Simulation summary

## WVFeO7 (R3, rhombohedral)
r²SCAN+U results
calculated density: 3.80 g/cm3

## VSr3O5 (P4/mmm, tetragonal)
r²SCAN+U+rVV10 results
E_f: -3.02 eV/atom